Computed values

r2SCAN+rVV10 predicts that Cs4Fe2O3Te2 [P-3m1] has an enthalpy of formation of -1.44 eV/atom.
r2SCAN+rVV10 gives TlBF4 [C2/c] an enthalpy of formation of -2.84 eV/atom.
PBE predicts that Ti6O [P-31c] has an enthalpy of formation of -0.82 eV/atom.
r2SCAN+rVV10 predicts that Tl4TeO5 [P1] has an enthalpy of formation of -0.96 eV/atom.